{"compound": "trigonal InAl₅P₃Sb₃", "space_group": "P3m1", "system": "neutral vacancy on the P sublattice (V_P) (site 1 of 3), 48-atom cell", "method": "SCAN", "remark": "doubtful", "net spin magnetisation per cell [μB]": 0.322, "largest single-site spin moment (m_max) [μB]": 0.017}
{"compound": "hexagonal MoNiAs", "space_group": "P6̄2m", "system": "(101̄0) face, 10.3 Å film", "method": "PET-OMat-S (machine-learned potential)", "surface formation energy [J/m^2]": 1.5}
{"compound": "NiGa5", "space_group": "I4/mcm", "system": "Cu substituting for Ni, 1 in 4", "method": "r²SCAN+rVV10", "substitution energy E_sub [eV]": 1.0}
{"compound": "tetragonal Ti₄Ru₂NiAl₉", "space_group": "P4mm", "system": "neutral vacancy on the Ru sublattice (V_Ru) (site 1 of 2), 32-atom cell, from the pure elements", "method": "PBEsol", "defect formation enthalpy ΔHf [eV]": 1.7}